Calculated properties

formula  system  theory  remark  interlayer E<sub>bind</sub> [meV Å⁻²]  sliding activation barrier E<sub>a</sub> [meV per unit cell]  sliding energy barrier per unit area [meV Å⁻²]
bilayer of GaSe-type GaInS2 (S-Ga-In-S from the bottom) on GaSe-type GaInS2 (S-In-Ga-S from the bottom) sliding from AbbA BccB to AbbA CaaC stacking  site order: bottom to top, uppercase = anion  optB86b-vdW  not checked against measurements; this method probably binds layers somewhat too strongly  18.99  17.39  1.448